* Sr2BiSbO2Te3 [Cm, No. 8]: LAK (remark: doubtful: it includes the strain energy of another functional's geometry) energy of mixing from Sr2Bi2O2Te3 and Sr2Sb2O2Te3 in the C2/m structure -0.592 meV/atom